- Hf4Co3Ru (I4/mmm): r2SCAN meta-GGA imaginary dielectric function ε_2 (interband only) at 0.5 eV 49, imaginary dielectric function ε_2 (interband only) at 0.75 eV 22, imaginary dielectric function ε_2 (interband only) at 1 eV 14, imaginary dielectric function ε_2 (interband only) at 1.25 eV 14, imaginary dielectric function ε_2 (interband only) at 1.5 eV 14, imaginary dielectric function ε_2 (interband only) at 2 eV 14
- SrSn4Se8 (R-3m): r2SCAN+rVV10 imaginary dielectric function ε_2 (interband only) at 3 eV 5.3, imaginary dielectric function ε_2 (interband only) at 5 eV 10
- Ba4AgZn (P4/mmm): r2SCAN+rVV10 imaginary dielectric function ε_2 (interband only) at 3 eV 5.6, imaginary dielectric function ε_2 (interband only) at 5 eV 3.2
- CaIr3Sn2 (P6/mmm): r2SCAN meta-GGA imaginary dielectric function ε_2 (interband only) at 3 eV 8.1, imaginary dielectric function ε_2 (interband only) at 5 eV 5.2
- CuGa (C2/m): r2SCAN meta-GGA imaginary dielectric function ε_2 (interband only) at 0.5 eV 76, imaginary dielectric function ε_2 (interband only) at 0.75 eV 56, imaginary dielectric function ε_2 (interband only) at 1 eV 36, imaginary dielectric function ε_2 (interband only) at 1.25 eV 28, imaginary dielectric function ε_2 (interband only) at 1.5 eV 30, imaginary dielectric function ε_2 (interband only) at 2 eV 29
- Mg6CuAg (I4/mmm): r2SCAN meta-GGA imaginary dielectric function ε_2 (interband only) at 3 eV 3.5, imaginary dielectric function ε_2 (interband only) at 5 eV 1.2
- PtCuAgIn (F-43m): r2SCAN meta-GGA imaginary dielectric function ε_2 (interband only) at 3 eV 5.2, imaginary dielectric function ε_2 (interband only) at 5 eV 5.2
- Ca6Mg5Al (Immm): r2SCAN meta-GGA imaginary dielectric function ε_2 (interband only) at 0.5 eV 41, imaginary dielectric function ε_2 (interband only) at 0.75 eV 13, imaginary dielectric function ε_2 (interband only) at 1 eV 7.7, imaginary dielectric function ε_2 (interband only) at 1.25 eV 11, imaginary dielectric function ε_2 (interband only) at 1.5 eV 11, imaginary dielectric function ε_2 (interband only) at 2 eV 11